First-principles data

According to r²SCAN, BaBeO2 (Cmce, #64) has a density of 5.69 g/cm³, an energy above competing phases of -8 meV/atom and a cohesive energy of 5.80 eV/atom.

According to r²SCAN, Na2PtCuAl4Si2 (I4/mmm, #139) has a density of 4.40 g/cm³, a cohesive energy of 3.90 eV/atom and a states at Fermi level of 0.082 per eV per atom.

At the r²SCAN level, TlNb2O5 (Pnma, #62) shows a density of 6.40 g/cm³, an energy above competing phases of 63 meV/atom and a cohesive energy of 6.11 eV/atom.

At the r²SCAN+rVV10 level, CuIn2Al2F15 (R-3c) shows a density of 4.50 g/cm³, an energy above competing phases of 12 meV/atom and a cohesive energy of 4.54 eV/atom.

At the r²SCAN level, Cu3S2 (Ia-3, #206) shows a density of 5.41 g/cm³, an energy above competing phases of 20 meV/atom, a cohesive energy of 3.77 eV/atom and a states at Fermi level of 0.63 per eV per atom.

According to r²SCAN, KLu2CuS4 (Cmcm, #63) has a density of 5.57 g/cm³, an energy above competing phases of -13 meV/atom and a cohesive energy of 5.02 eV/atom.

According to r²SCAN, Cu2MgAl3PS5 (P-4) has a density of 3.03 g/cm³, an energy above competing phases of 18 meV/atom and a cohesive energy of 4.24 eV/atom.

According to r²SCAN, WP (P-6m2, #187) has a density of 12.34 g/cm³, an energy above competing phases of -94 meV/atom, a cohesive energy of 6.10 eV/atom and a states at Fermi level of 0.36 per eV per atom. In the lab, WP (MnP type, Pnma) shows a density of 12.06 g/cm³ (direct density measurement).

According to r²SCAN+rVV10, AgAu2TaTe4 (P4/n, #85) has a density of 6.53 g/cm³, an energy above competing phases of 254 meV/atom and a cohesive energy of 3.56 eV/atom.

According to r²SCAN, In3O4 (Fd-3m) has a density of 6.82 g/cm³, an energy above competing phases of 117 meV/atom, a cohesive energy of 4.30 eV/atom and a states at Fermi level of 0.19 per eV per atom.

At the r²SCAN level, Ba7Hf4Nb2O18N (I4/mmm, #139) shows a density of 7.58 g/cm³, an energy above competing phases of 7 meV/atom, a cohesive energy of 6.74 eV/atom and a states at Fermi level of 0.07 per eV per atom.

At the r²SCAN level, NiPtSi (P4/nmm, #129) shows a density of 12.35 g/cm³, an energy above competing phases of -7 meV/atom, a cohesive energy of 5.66 eV/atom and a states at Fermi level of 0.11 per eV per atom.